DFT results

Crystal & Space group & Case & Functional & Remark & Result & lab value \\
\hline
GaBP2(11-20) slab & #156 & slab thickness = 3.5 Å & PET-MAD-S 1.6 (machine-learned potential) & - & surface energy per unit area 0.54 J/m^2 & - \\
YLa5O9 & #8 & neutral La vacancy defect (site 1 of 5), simulation box of 45 atoms & PBEsol & - & total magnetic moment per cell 2.999 μB; largest local magnetic moment (spin contribution) 0.234 μB & - \\
Ag & - & thin (0001)-oriented layer, thickness: approx. 7 Å & PBEsol+D3(BJ) & doubtful & DOS near EF (about ±0.2 eV) 0.313 states/eV per atom & - \\
AlF3 & #221 & - & PBEsol & - & lattice parameter a 3.626 Å; crystal density 2.925 g cm⁻³; nearest-neighbor distance averaged over all atoms 1.813 Å; Al–neighbour distance averaged over the 6 closest atoms 1.813 Å & AlF3 (R-3c): density 3.2 g/cm³ \\
GaAlInYO6 & #146 & - & LDA & doubtful: it includes the strain energy of another functional's geometry & ΔH_mix relative to In2AlGaO6 (R3) and Y2AlGaO6 (R3) 19.31 meV per atom & - \\
Pt2FeMo & #123 & - & MACE-MPA-0 (machine-learned potential) & - & elastic stiffness constant C44 139.6 GPa; Voigt-Reuss-Hill Poisson ratio ν_VRH 0.292; longitudinal wave velocity of the polycrystalline aggregate 5.210 km s⁻¹; polycrystalline shear wave velocity 2.823 km s⁻¹; Debye temperature (elastic) 382.4 K & - \\
InSc4N5 & #166 & neutral N vacancy defect (site 2 of 3), simulation box of 30 atoms & PBEsol & - & average displacement of first-nearest-neighbor atoms away from the defect site 0.101 Å; maximum change in position of a host atom 0.102 Å & - \\
NiRhAs(100) slab & #129 & slab thickness = 5.3 Å & r²SCAN & - & work function 4.94 eV & - \\
Ga2Al2PAs3 & P1 & neutral Ga-on-As antisite (site 3 of 3), 32-atom cell & PBE & doubtful: the moment doesn't fit the electron count, so bands are partly filled on this k-mesh & total magnetic moment per cell 1.7 μB; largest local magnetic moment (spin contribution) 0.265 μB & - \\
MoWO6 & #6 & - & rVV10 & doubtful & average electron effective mass 0.85 m0 & - \\
TaW3 & Fm-3m & - & PBEsol & doubtful: it includes the strain energy of another functional's geometry & ΔE_mix vs. Im-3m Ta and Im-3m W -96.75 meV per atom & - \\
TiW & Cmmm & - & PBEsol & - & ΔEf -0.03 eV per atom & - \\